First-principles data

MnZnS2 (P-4m2)
functional: r²SCAN+rVV10
theoretical density: 3.880 g/cm3
average nearest-neighbour interatomic distance: 2.400 angstrom
a: 4.107 angstrom
c-axis length: 4.679 angstrom
average S-site bond length (4 nearest neighbors): 2.400 angstrom

Mg2HfZrAu4 (P4/mmm), lattice fixed to that of Mg2HfZrRh4
functional: SCAN
density of electronic states g(E) within roughly 0.2 eV on either side of the Fermi level: 0.405 states/eV per atom